orthorhombic indium bismuthide (Pnnm) by PBEsol -> E<sub>f</sub> 0.07 eV atom⁻¹
orthorhombic BaOZn (Cmcm) by r2SCAN -> E<sub>f</sub> -1.83 eV atom⁻¹
monoclinic S<sub>2</sub>SeTi<sub>2</sub> (C2/m) by r²SCAN+rVV10 -> E<sub>f</sub> -1.58 eV atom⁻¹
rhombohedral BaCr<sub>6</sub>GeNi<sub>6</sub>O<sub>18</sub> (R-3) by HSE06 -> E<sub>f</sub> -1.98 eV atom⁻¹